Calculated properties

formula  case  theory  remark  C_Q(¹¹⁵In) [MHz]  ηQ
amorphous InGaZnO4 (cooled at 270 K/ps)  In atom (bonded to 5 O; to 6 O without the defect; 3.95 Å from the defect) at an O vacancy (charge 0; the missing O was bonded to 2 In and 1 Ga; nearest metals Ga at 1.1 Å, In at 2.0 Å, In at 3.0 Å, Zn at 3.2 Å and In at 3.6 Å)  DFT (r2SCAN)  such values missed their lab check, which had only other elements; a learned potential made the glass; includes a lasting rearrangement of the glass  -332  0.28